Simulation summary

| compound | space group | system | theory | result |
|---|---|---|---|---|
| GaAsSeS3 | P1 | - | r2SCAN+rVV10 | mean force-constant self-term for Ga 175 N/m; mean force-constant self-term for As 292 N/m; mean force-constant self-term for Se 128 N/m; mean force-constant self-term for S 140 N/m |
| zinc-blende GaAs | - | at T = 300 K | r2SCAN | third-order force as a percentage of the second-order force for classical thermal displacements 17; percentage contribution of four-phonon processes to the scattering of heat-carrying phonons 10; tunnelling contribution as a percentage of thermal conductivity 0.00 |